Calculated properties

lone Al atom on a substrate-free h-BN monolayer with a four-atom hole left by taking out one N and its three nearest neighbours, relaxed adsorption geometry; r²SCAN+rVV10; Bader effective charge of Al, positive for electron loss 2.39 e; site-projected moment of Al (Hirshfeld scheme) 0.00 μB; total spin magnetic moment 1 μB; nearest-neighbour Al–N distance 1.75 Å; nearest-neighbour Al–B distance 2.24 Å
aqueous cleavage of the Sn-O bond of Sn(CH3)(OH)2-OSn(OH)2CH3 (a cluster model of a tin-oxo resist) by HF2⁻, with 3 extra explicit water molecules and 1 M etchant, route where the new group first attaches to the metal; ωB97M-V/C-PCM//B3LYP-D4 (remark: this method missed its lab check; the change with temperature is unreliable; the metal has fewer neighbors than in many solids, so may react far more easily than its film; the metal may hold too few waters; ωB97M-V's barriers on metals are below measured ones; forms with a further bridge, which can be much lower, were left out); log10 of the per-bond transition state theory rate in s⁻¹ at 80 °C in 1 M etchant 7.6
gaseous TiCl2(NMe2), name: dichloro(dimethylamido)titanium; B2GP-PLYP-D3(BJ)//ωB97X-D3(BJ) (remark: not checked against measurements); vertical IP 7.44 eV; adiabatic ionization energy (AIE) 7.35 eV; vertical EA 0.67 eV; adiabatic electron affinity EA_ad 1.06 eV; VDE (anion) 1.43 eV
amorphous HfO2 surface with an OH density of 6.7 nm⁻², reaction Ru(tmm)(CO)3 → Ru(tmm)(CO)2* + CO (Ru(tmm)(CO)3 = tricarbonyl(trimethylenemethane)ruthenium) at a full inhibitor layer of trimethoxy(propyl)silane (bound by Si(nPr)(OMe)3 + H* → SiC5H13O2* + CH4O; 2.5 per nm²), less one molecule per cell,, 1.19 nm² slab cell, gas phase at 10 Pa; transition-state theory on rev-vdW-DF2//r²SCAN+rVV10 (remark: not checked against measurements; one patch of a glass that a learned potential made; with estimated vibrations); log10 of the surface reaction rate constant relative to the adsorbed state, k in s⁻¹, T = 250 °C -7.6